Simulation summary

barium zinc aluminum germanide (Ba$_{2}$ZnAl$_{4}$Ge$_{3}$) (P$\bar{4}$m2); r2SCAN meta-GGA; quadrupole coupling size (Zn) 14.4 MHz; highest NQR line (Zn) 4.33 MHz
BaInAsO (Pmc21); r2SCAN+rVV10; quadrupole coupling size (In) 212 MHz; highest NQR line (In) 33.4 MHz; field gradient Vzz (As) -20.6 ×10²¹ V/m²; field gradient's asymmetry (As) 0.67; quadrupole coupling size (As) 155 MHz; highest NQR line (As) 83.0 MHz
intermetallic In$_{2}$Bi (Fmmm); r2SCAN+rVV10; quadrupole coupling size (Bi) 253 MHz; highest NQR line (Bi) 41.9 MHz
As1 Ni1 P1 (Pmn2$_{1}$); r2SCAN meta-GGA; quadrupole coupling size (As) 42.0 MHz; highest NQR line (As) 21.0 MHz; field gradient Vzz (P) 3.50 ×10²¹ V/m²; field gradient's asymmetry (P) 0.04
indium niobium sulfide (InNbS$_{2}$) (P$\bar{6}$m2); r2SCAN meta-GGA; quadrupole coupling size (Nb) 37.8 MHz; highest NQR line (Nb) 6.31 MHz; field gradient Vzz (S) 1.32 ×10²¹ V/m²; field gradient's asymmetry (S) 0.00; quadrupole coupling size (S) 2.22 MHz; highest NQR line (S) 1.11 MHz
lanthanum magnesium platinum germanide (LaMgPt$_{2}$Ge$_{2}$) (P$\bar{3}$m1); r2SCAN meta-GGA; quadrupole coupling size (Mg) 3.52 MHz; highest NQR line (Mg) 1.06 MHz; field gradient Vzz (Ge) 8.12 ×10²¹ V/m²; field gradient's asymmetry (Ge) 0.00; quadrupole coupling size (Ge) 38.5 MHz; highest NQR line (Ge) 6.41 MHz
scandium nickel boride (ScNiB$_{2}$) (Pnma); r2SCAN meta-GGA; quadrupole coupling size (Ni) 3.08 MHz; highest NQR line (Ni) 1.73 MHz
BiTaO4 (I41/a); r2SCAN meta-GGA; quadrupole coupling size (Ta) 1349 MHz; highest NQR line (Ta) 289 MHz; field gradient Vzz (O) -2.53 ×10²¹ V/m²; field gradient's asymmetry (O) 0.27; quadrupole coupling size (O) 1.57 MHz; highest NQR line (O) 0.463 MHz
C$_{10}$H$_{16}$ClNO$_{4}$ (P2$_{1}$/m); r2SCAN+rVV10; quadrupole coupling size (Cl) 1.55 MHz; highest NQR line (Cl) 0.778 MHz
barium cobalt niobium oxide (BaCoNb$_{2}$O$_{8}$) (P$\bar{1}$); r2SCAN+U; quadrupole coupling size (Co) 136 MHz; highest NQR line (Co) 27.6 MHz; field gradient Vzz (Nb) 8.35 ×10²¹ V/m²; field gradient's asymmetry (Nb) 0.86; quadrupole coupling size (Nb) 64.6 MHz; highest NQR line (Nb) 10.1 MHz
intermetallic Nb$_{3}$Ni$_{6}$Al$_{2}$ (Im$\bar{3}$m); r2SCAN meta-GGA; quadrupole coupling size (Ni) 7.46 MHz; highest NQR line (Ni) 3.81 MHz; field gradient Vzz (Al) 1.63 ×10²¹ V/m²; field gradient's asymmetry (Al) 0.00; quadrupole coupling size (Al) 5.79 MHz; highest NQR line (Al) 1.74 MHz
intermetallic VMn$_{2}$Rh$_{3}$ (Pmmm); r2SCAN meta-GGA; quadrupole coupling size (Mn) 7.52 MHz; highest NQR line (Mn) 2.13 MHz
Co1 Ge1 O4 Zn1 (Cmcm); r2SCAN+U; quadrupole coupling size (Co) 94.1 MHz; highest NQR line (Co) 19.8 MHz; field gradient Vzz (Ge) 4.19 ×10²¹ V/m²; field gradient's asymmetry (Ge) 0.03; quadrupole coupling size (Ge) 19.9 MHz; highest NQR line (Ge) 3.31 MHz
intermetallic ScAu$_{3}$Al (C2/m); r2SCAN meta-GGA; quadrupole coupling size (Al) 4.44 MHz; highest NQR line (Al) 1.28 MHz
magnesium platinum tantalum oxide (MgPtTaO$_{6}$) (P4$_{2}$nm); r2SCAN meta-GGA; quadrupole coupling size (Ta) 861 MHz; highest NQR line (Ta) 178 MHz
sodium hafnium vanadium selenide (NaHfVSe$_{4}$) (Cm); r2SCAN+rVV10; quadrupole coupling size (Hf) 397 MHz; highest NQR line (Hf) 83.5 MHz; field gradient Vzz (V) -7.35 ×10²¹ V/m²; field gradient's asymmetry (V) 0.44; quadrupole coupling size (V) 9.24 MHz; highest NQR line (V) 1.94 MHz
CaAu2In (P63/mmc); r2SCAN meta-GGA; quadrupole coupling size (In) 335 MHz; highest NQR line (In) 55.8 MHz
strontium calcium rhodium oxide (Sr$_{2}$CaRhO$_{6}$) (Fm$\bar{3}$m); r2SCAN meta-GGA; quadrupole coupling size (Ca) 0.0087 MHz; highest NQR line (Ca) 0.0019 MHz; field gradient Vzz (Rh) -0.052 ×10²¹ V/m²; field gradient's asymmetry (Rh) 0.00; field gradient Vzz (O) 5.91 ×10²¹ V/m²; field gradient's asymmetry (O) 0.04
BaAuZn2 (Cmcm); r2SCAN meta-GGA; quadrupole coupling size (Zn) 14.2 MHz; highest NQR line (Zn) 4.22 MHz
Mg2Ir3In (Cmmm); r2SCAN meta-GGA; quadrupole coupling size (In) 62.5 MHz; highest NQR line (In) 9.86 MHz
intermetallic MgAg$_{2}$Zn$_{2}$Ga$_{2}$ (C2/m); r2SCAN meta-GGA; quadrupole coupling size (Ga) 24.5 MHz; highest NQR line (Ga) 13.0 MHz
In14BiSb (Amm2); r2SCAN meta-GGA; quadrupole coupling size (Sb) 156 MHz; highest NQR line (Sb) 45.0 MHz
Br1 H1 O1 Sn1 (C2/m); r2SCAN+rVV10; quadrupole coupling size (Br) 93.2 MHz; highest NQR line (Br) 49.5 MHz
zirconium zinc germanide (ZrZn$_{2}$Ge) (I4/mmm); r2SCAN meta-GGA; quadrupole coupling size (Ge) 57.7 MHz; highest NQR line (Ge) 9.61 MHz
calcium aluminum niobium oxide (Ca$_{2}$AlNbO$_{6}$) (I4/m); r2SCAN meta-GGA; quadrupole coupling size (Al) 0.232 MHz; highest NQR line (Al) 0.069 MHz; field gradient Vzz (Nb) 0.71 ×10²¹ V/m²; field gradient's asymmetry (Nb) 0.00; quadrupole coupling size (Nb) 5.48 MHz; highest NQR line (Nb) 0.914 MHz
intermetallic Cr$_{4}$Ru (I4/m); r2SCAN meta-GGA; quadrupole coupling size (Ru) 44.9 MHz; highest NQR line (Ru) 13.5 MHz
Ge1 Rh2 Sb1 (Pmc2$_{1}$); r2SCAN meta-GGA; quadrupole coupling size (Sb) 141 MHz; highest NQR line (Sb) 38.8 MHz
Pb2ZrTiO6 (Cm); r2SCAN meta-GGA; quadrupole coupling size (Ti) 30.5 MHz; highest NQR line (Ti) 5.97 MHz
sodium indium gallium oxide (Na$_{3}$In$_{2}$GaO$_{6}$) (C2/m); r2SCAN meta-GGA; quadrupole coupling size (Ga) 6.37 MHz; highest NQR line (Ga) 3.33 MHz
RbCu2TaSe4 (Ama2); r2SCAN+rVV10; quadrupole coupling size (Ta) 473 MHz; highest NQR line (Ta) 101 MHz
lanthanum nickel silicide (LaNi$_{2}$Si$_{2}$) (I4/mmm); r2SCAN meta-GGA; quadrupole coupling size (Ni) 1.28 MHz; highest NQR line (Ni) 0.641 MHz; field gradient Vzz (Si) 3.29 ×10²¹ V/m²; field gradient's asymmetry (Si) 0.00
LaMg4Rh2 (P42/mnm); r2SCAN meta-GGA; quadrupole coupling size (Mg) 8.57 MHz; highest NQR line (Mg) 2.32 MHz; field gradient Vzz (Rh) -9.04 ×10²¹ V/m²; field gradient's asymmetry (Rh) 0.19